Simulation summary

[r²SCAN] tetragonal Ni2Rh2Pt in I4/mmm, No. 139: ΔE_f = -0.02 eV per atom
[r²SCAN+rVV10] tetragonal AgI in P4/nmm: calculated band gap = 1.72 eV; vs experiment: AgI (cubic): band gap 2.8 eV
[VASP (PBEsol)] K-doped Cu2O (10^17 cm⁻³) grown at 450 °C with an anion share of 0.5: log10 hole carrier concentration (cm-3) = 19.35, acceptor ionisation energy = 0.145 eV
[r²SCAN] trigonal Rb2Pd2Pt in P-3m1, No. 164: V/N = 37.6 Å^3/atom